When substitutional Pb on the Ag site (PbAg) in rhombohedral La3Ag2Al7 (R-3m, No. 166) (1 of 8 replaced) is calculated with HSE06, the N(E) within ~0.4 eV of E_F is 0.294 states/eV per atom.

When trigonal Rb2NbF6 (P-3m1, No. 164) is calculated with PBEsol, the N(E) within ~0.4 eV of E_F is 0.909 states/eV per atom.

We ran r2SCAN+D4 on a neutral interstitial O atom (O_i) in orthorhombic CaCu2In (Pmma, No. 51) (supercell size: 32 atoms) and found that its N(E) within ~0.4 eV of E_F is 0.360 states/eV per atom.

When substitutional I on the S site (IS) in 1T-TaS2 (5.56% I substitution) is calculated with vdW-DF2, the N(E) within ~0.4 eV of E_F is 0.399 states/eV per atom.